Computed values

the reaction MoOCl4* → MoOCl3* + Cl* on Si-terminated tetragonal MoSi2(112) precovered with 6.5 CH3 per nm², 1.24 nm² cell by rev-vdW-DF2 (remark: the layer has a lower arrangement that the search missed; the barrier may be too high, as the path starts above the reactants' lowest state; the surface itself rearranges; the layer rearranges into a higher form than its reference, and a lower one may exist; may include a further rebuilding of the surface) => Mo-Cl bond length in the transition state (breaking bond) 2.95 Å, abs(ν_imag) at the TS, rigid slab 71 cm⁻¹, net Bader charge on the adsorbate in the activated complex -2.52 e, zero-point energy correction to the forward activation energy -0.01 eV
the reaction Mo((CH3)3CN)2Cl2* → Mo((CH3)3CN)2Cl* + Cl* on Mo(110) precovered with 11.4 O per nm², 1.75 nm² cell by rev-vdW-DF2 (remark: the layer has a lower arrangement that the search missed; the barrier may be too high, as the path starts above the reactants' lowest state; the layer rearranges into a higher form than its reference, and a lower one may exist) => Mo-Cl bond length in the transition state (breaking bond) 3.05 Å, abs(ν_imag) at the TS, rigid slab 55 cm⁻¹, net Bader charge on the adsorbate in the activated complex -0.81 e, zero-point energy correction to the forward activation energy -0.03 eV